| Crystal | System | Method | Remark | ⁷⁵As isotropic hfcc [MHz] | ⁷⁵As anisotropic HFCC (A∥ − A_iso)/2 [MHz] |
|---|---|---|---|---|---|
| ZB AsGa | Ga_{As}-S_{As}, charge +1, spin 1, about Cs symmetry, nucleus: As with 4 Ga at 2.45 to 2.47 Å, 4.01 Å from the atom with the most spin, mean of 2 alike | r2SCAN on HSE06 geometries | the ground state is unsure; the isotropic part lacks core polarization; in a test radical the isotropic part was over 25% off the all-electron value | 19.9 | 11.8 |